We ran LAK on r2SCAN geometries on an H atom (neighbours Ga at 1.62 Å (which has 3 O), Ga at 1.75 Å (4 O); nearest O at 2.53 and 2.58 Å) at an O vacancy holding one H (charge 0; as H on metal; the missing O was bonded to 2 Ga and 1 Zn; nearest metals Ga at 1.6 Å, Ga at 1.8 Å, Zn at 2.1 Å, Ga at 3.2 Å and Ga at 3.3 Å) in Ga-Zn-O in the amorphous phase (Ga:Zn at. ratio 2:1) (remark: not checked against measurements; a learned potential made the glass; this form is never the stable one in HSE06) and found that its ¹H isotropic hyperfine parameter a is 1.1 MHz, its ¹H A-tensor principal value (smallest by absolute value) is 0.2 MHz, its ¹H hyperfine coupling tensor principal component (intermediate in magnitude) is 0.6 MHz and its ¹H HFCC (largest-magnitude principal component) is 2.6 MHz.

When an H atom (neighbours Zn at 1.74 Å (which has 4 O), Zn at 1.79 Å (4 O), In at 2.30 Å (6 O); nearest O at 2.24 and 2.36 Å) with the most spin in its sphere at interstitial H (charge 0; as H on metal; nearest metals Zn at 1.7 Å, Zn at 1.8 Å, In at 2.3 Å, In at 2.7 Å and Zn at 3.5 Å) in In-Zn-O in the amorphous phase (In:Zn at. ratio 1:2) is calculated with HSE06 on r2SCAN geometries (remark: a learned potential made the glass; this form is never the stable one in HSE06), the ¹H isotropic hyperfine parameter a is 876 MHz, the ¹H A-tensor principal value (smallest by absolute value) is 874 MHz, the ¹H hyperfine coupling tensor principal component (intermediate in magnitude) is 877 MHz and the ¹H HFCC (largest-magnitude principal component) is 879 MHz.